Computed values

Q: What does rSCAN give for SiGeCO2 in C2221 (remark: doubtful: it includes the strain energy of another functional's geometry)?
A: The energy of mixing from Ge2CO2 and Si2CO2 in the I-4m2 structure is -10.55 meV/atom.